Computed values

We ran DD-r2SCANH on tetragonal zinc indium gallium telluride ZnInGaTe₄ (I4̄, tetragonal) and found that its calculated bandgap energy is 1.99 eV. We ran DFT-HSE06 on monoclinic zinc cadmium phosphide ZnCdP₄ (Pc, monoclinic) (under +4.5% shear between [010] and [001]) and found that its calculated bandgap energy is 2.08 eV. We ran DFT-HSE06 on tetragonal PbCs₂Br₂At₂ (I4/mmm, tetragonal) (at 1.5 gigapascals) and found that its calculated bandgap energy is 2.47 eV. When tetragonal Sc-Al compound Sc₃Al (I4/mmm, tetragonal) (using the Sc₃Ga cell parameters) is calculated with DFT (LDA), the calculated bandgap energy is 0.00 eV. When tetragonal Bi₃S₃O₂ (I4/mmm, tetragonal) (biaxial ε_∥ = +0.8%, (001) plane) is calculated with HSE06+D3(BJ), the calculated bandgap energy is 0.75 eV. When Cs3RbLi2P2 (Pm) (-3% uniaxial strain along [100]) is calculated with DFT-HSE06, the calculated bandgap energy is 1.62 eV. We ran optB86b-vdW on orthorhombic niobium carbide Nb₃C (Cmcm, orthorhombic) and found that its calculated bandgap energy is 0.00 eV. When BaSr2Ga3Sn3H3 (R3) (on the lattice of BaSr2In3Sn3H3) is calculated with DFT-HSE06, the calculated bandgap energy is 0.31 eV.